DFT results

Rb3KBr4 [Pm-3m] by r²SCAN+rVV10 → mean Bader charge on rubidium atoms 0.83 e, mean Bader charge on potassium atoms 0.85 e, mean Bader charge on bromine atoms -0.84 e
N2Sr6Te3 [R-3c] by r²SCAN+rVV10 → mean Bader charge on strontium atoms 1.41 e, mean Bader charge on nitrogen atoms -1.98 e, mean Bader charge on tellurium atoms -1.51 e
MoVW2 [Immm] by r²SCAN → mean Bader charge on vanadium atoms 0.81 e, mean Bader charge on tungsten atoms -0.33 e, mean Bader charge on molybdenum atoms -0.15 e
CoCu2La8 [C2/m] by r²SCAN → mean Bader charge on lanthanum atoms 0.63 e, mean Bader charge on cobalt atoms -1.76 e, mean Bader charge on copper atoms -1.66 e
Pd5Si2Sr [Immm] by r²SCAN → mean Bader charge on strontium atoms 1.42 e, mean Bader charge on palladium atoms -0.55 e, mean Bader charge on silicon atoms 0.66 e
B2GdRu2 [Fddd] by r²SCAN → mean Bader charge on gadolinium atoms 1.67 e, mean Bader charge on ruthenium atoms -0.48 e, mean Bader charge on boron atoms -0.35 e
Ag2Au2BaCa [P-3m1] by r²SCAN → mean Bader charge on barium atoms 1.34 e, mean Bader charge on calcium atoms 1.42 e, mean Bader charge on silver atoms -0.39 e, mean Bader charge on gold atoms -0.99 e
AgCl3HRb [C2/m] by r²SCAN+rVV10 → mean Bader charge on rubidium atoms 0.87 e, mean Bader charge on silver atoms 0.47 e, mean Bader charge on hydrogen atoms 0.39 e, mean Bader charge on chlorine atoms -0.58 e
Cl6GaPaRb [P-31c] by r²SCAN+rVV10 → mean Bader charge on rubidium atoms 0.88 e, mean Bader charge on gallium atoms 0.80 e, mean Bader charge on protactinium atoms 2.48 e, mean Bader charge on chlorine atoms -0.69 e
Cl4CuO12Pb5Se4 [C2/c] by r²SCAN → mean Bader charge on lead atoms 1.47 e, mean Bader charge on copper atoms 1.23 e, mean Bader charge on selenium atoms 2.04 e, mean Bader charge on chlorine atoms -0.72 e, mean Bader charge on oxygen atoms -1.15 e
Mg3Pt4Sc2 [C2/m] by r²SCAN → mean Bader charge on scandium atoms 1.64 e, mean Bader charge on magnesium atoms 1.57 e, mean Bader charge on platinum atoms -1.99 e
Cl6Cs2KLu [Fm-3m] by r²SCAN+rVV10 → mean Bader charge on cesium atoms 0.90 e, mean Bader charge on potassium atoms 0.84 e, mean Bader charge on lutetium atoms 2.13 e, mean Bader charge on chlorine atoms -0.79 e
Sc2AgZn3 [Pmm2] by r²SCAN → mean Bader charge on scandium atoms 1.54 e, mean Bader charge on silver atoms -1.06 e, mean Bader charge on zinc atoms -0.67 e
Ta3NbGa2B2 [P3m1] by r²SCAN → mean Bader charge on tantalum atoms 1.25 e, mean Bader charge on niobium atoms 1.17 e, mean Bader charge on gallium atoms -0.71 e, mean Bader charge on boron atoms -1.76 e
MnPd3Au12 [P4/mmm] by r²SCAN → mean Bader charge on manganese atoms 1.11 e, mean Bader charge on palladium atoms 0.07 e, mean Bader charge on gold atoms -0.11 e
CNbTi2 [C2/m] by r²SCAN → mean Bader charge on titanium atoms 1.36 e, mean Bader charge on niobium atoms -0.68 e, mean Bader charge on carbon atoms -2.04 e
CeCuSi [P6_3/mmc] by r²SCAN → mean Bader charge on cerium atoms 1.53 e, mean Bader charge on copper atoms -0.53 e, mean Bader charge on silicon atoms -1.00 e
CaPtSi2 [Cmcm] by r²SCAN → mean Bader charge on calcium atoms 1.41 e, mean Bader charge on platinum atoms -2.07 e, mean Bader charge on silicon atoms 0.33 e
Al2AmO8Si2 [P-3c1] by r²SCAN → mean Bader charge on aluminum atoms 2.58 e, mean Bader charge on americium atoms 1.68 e, mean Bader charge on silicon atoms 3.33 e, mean Bader charge on oxygen atoms -1.69 e
CoFeGeTi [F-43m] by r²SCAN → mean Bader charge on titanium atoms 1.31 e, mean Bader charge on iron atoms -0.38 e, mean Bader charge on cobalt atoms -0.49 e, mean Bader charge on germanium atoms -0.43 e
As6Ir7Mg4 [Im-3m] by r²SCAN → mean Bader charge on magnesium atoms 1.68 e, mean Bader charge on iridium atoms -0.76 e, mean Bader charge on arsenic atoms -0.23 e
PSe3Zr3 [P2_1/m] by r²SCAN → mean Bader charge on zirconium atoms 1.79 e, mean Bader charge on phosphorus atoms -1.97 e, mean Bader charge on selenium atoms -1.14 e
Au3Ga2Pd3 [P-62m] by r²SCAN → mean Bader charge on palladium atoms -0.22 e, mean Bader charge on gold atoms -0.20 e, mean Bader charge on gallium atoms 0.64 e
MgSr2Zn2 [C2/c] by r²SCAN → mean Bader charge on strontium atoms 1.24 e, mean Bader charge on magnesium atoms 0.59 e, mean Bader charge on zinc atoms -1.54 e
SrPd2P2 [I4/mmm] by r²SCAN → mean Bader charge on strontium atoms 1.40 e, mean Bader charge on palladium atoms -0.22 e, mean Bader charge on phosphorus atoms -0.48 e
C14H20FNOS [P2_1] by r²SCAN+rVV10 → mean Bader charge on carbon atoms 0.06 e, mean Bader charge on hydrogen atoms 0.04 e, mean Bader charge on oxygen atoms -1.34 e, mean Bader charge on nitrogen atoms -1.23 e, mean Bader charge on sulfur atoms 1.69 e, mean Bader charge on fluorine atoms -0.70 e
Ir4RuW5 [P4/mmm] by r²SCAN → mean Bader charge on tungsten atoms 0.84 e, mean Bader charge on ruthenium atoms -0.59 e, mean Bader charge on iridium atoms -0.91 e
ClF [P2_1/c] by r²SCAN+rVV10 → mean Bader charge on chlorine atoms 0.41 e, mean Bader charge on fluorine atoms -0.41 e
C5H12ClGaO [P21/c] by r²SCAN+rVV10 → mean Bader charge on gallium atoms 1.63 e, mean Bader charge on hydrogen atoms 0.03 e, mean Bader charge on carbon atoms -0.01 e, mean Bader charge on oxygen atoms -1.23 e, mean Bader charge on chlorine atoms -0.66 e
C2CaCo [Cc] by r²SCAN → mean Bader charge on cobalt atoms 0.33 e, mean Bader charge on carbon atoms -0.89 e
monoclinic InO4V [C2/m] by r²SCAN → mean Bader charge on indium atoms 2.07 e, mean Bader charge on vanadium atoms 2.30 e, mean Bader charge on oxygen atoms -1.09 e
Cs3NaTc2O8 [C2/m] by r²SCAN → mean Bader charge on cesium atoms 0.88 e, mean Bader charge on sodium atoms 0.91 e, mean Bader charge on technetium atoms 2.32 e, mean Bader charge on oxygen atoms -1.02 e